- cubic YNaRbCsCl6 in F-43m, -2.4% equibiaxial strain in (001): r2SCAN meta-GGA energy relative to the unstrained structure 7.381 meV/atom, average in-plane stress (σxx + σyy)/2 (tensile > 0) -1.517 GPa